Calculated properties

Compound, Space group, Method, Distance to the next valence band [eV]
RbCuPdS₅ (rubidium copper palladium sulfide), "P2₁/m, no. 11", r²SCAN, 0.00
Ba₃Ge₂P₄, "C2/c, no. 15", r²SCAN+rVV10, 0.19
K₂Mo₂O₅(SeO₃)₂, "Pnma, no. 62", r²SCAN, 0.00
C₁₄H₃₂N₂O₈P₂, "P1̄, no. 2", r²SCAN+rVV10, 0.02